DFT results

Crystal; Symmetry; Functional; Computed lowest direct bandgap [eV]
USb₂O₆; C2/m; r2SCAN+D4; 1.432